First-principles data

gaseous GaF2Cl by rev-vdW-DF2//r2SCAN+rVV10 (remark: only r2SCAN+rVV10 has a lab check's verdict) -> E(dimer) − 2E(monomer), per dimer -1.48 eV